Computed values

| Crystal | Symmetry | Functional | ΔH_mix relative to InN (P63mc) and GaN (P63mc) [meV atom⁻¹] |
|---|---|---|---|
| InGa5N6 | P31m, #157 | GFN1-xTB (tight binding) | -46.09 |